DFT results

WTa3Se4Te4 (P3m1), +1.5% uniaxial strain along [0001], other dimensions held
functional: rVV10
remark: doubtful
density of states within about 0.4 eV of the Fermi level: 0.602 states/eV per atom

NbMo3 (Cmmm)
functional: PBE
bulk modulus: 236 GPa